DFT results

- SnSi4C3Ge2 (Cm), point defect As_{Ge} (site 2 of 2), 1/6 substitution: AM05 density of states within about 0.4 eV of the Fermi energy 0.187 states/eV per atom
- beta-Si3N4 (P63/m), (0001) surface, 7.3 Å film: GGA-PBEsol (remark: doubtful: it includes the strain energy of another functional's geometry) surface energy per unit area 2.87 J/m² [lab value: Si3N4 (phase not stated): mean surface energy 1.8 J/m² (clean powder surface)]
- Pd3P2S8 (P-3m1), sheet, number of layers: 1: PET-OMat-S+D3(BJ) (machine-learned potential) cleaving energy 0.48 J/m²
- Na2LiSbO4 (P-6m2): GGA-PBEsol calculated VBM–CBM gap 0.00 eV
- RuIr (P4/mmm): GGA-PBE atomic volume 14.1 A^3/atom
- rock-salt LuBi (Fm-3m), (001) face, 12.5 Å thick: DFT-LDA workfunction 4.42 eV
- SiGe (P63mc), Pb substituting for Ge (site 1 of 2), 1 in 16: HSEsol calculated maximum bandgap in the neighbourhood of the Fermi energy 0.559 eV, calculated E_LUMO − E_HOMO 0.559 eV [lab value: Si0.5Ge0.5 (alloy, amorphous): optical gap 1.45 eV (film, hydrogenated a-Si,Ge:H, about 50 at.% Ge, glow discharge, Tauc plot)]
- ordered Sn0.5Si0.5, (100) film, ~11 Å thick, outermost Si replaced by In: GGA-PBE (remark: doubtful) density of states within about 0.2 eV of the Fermi energy 0.484 states/eV per atom
- AlIn2N3 (Cmc21): GGA-PBE enthalpy of mixing ΔH_mix from the P63mc end members InN and AlN 15.66 meV atom⁻¹
- LaSiGeNbO8 (I-4m2): MACE-MPA-0 (machine-learned potential) Θ_D (elastic) 389.7 K
- VTaC2, (11-20) film, film thickness ~9 Å, {110}-oriented with respect to the parent cubic axes: GGA-PBE unit cell dimension a 5.267 Å, lattice constant b 5.328 Å, average nearest-neighbour interatomic distance 2.085 Å, thickness between the outermost atoms 7.758 Å
- Mo3ReS5TeSe2 (Pm): DFT-LDA atomic volume 18.4 A^3/atom
- Co2NiAg (P3m1): PET-OMat-S (machine-learned potential) arithmetic mean of the Voigt and Reuss shear moduli 57.48 GPa, Young's modulus (Voigt–Reuss–Hill average) 153.4 GPa, elastic modulus C11 262.6 GPa, elastic modulus C12 138.8 GPa, elastic modulus C13 85.07 GPa, elastic modulus C33 255.7 GPa
- Y2ClF (R3m), (11-20) face, 7.4 Å thick: GGA-PBEsol (remark: doubtful: it includes the strain energy of another functional's geometry) surface energy per unit area 0.64 J/m²
- B2O3 (R-3c), sheet, number of layers: 1: rev-vdW-DF2 harmonic average of the effective mass of holes over crystal directions 1.271 m0
- K4PtPd (R-3m): r²SCAN+rVV10+SOC (remark: doubtful: it includes the strain energy of another functional's geometry) formation energy from the elements 0.14 eV per atom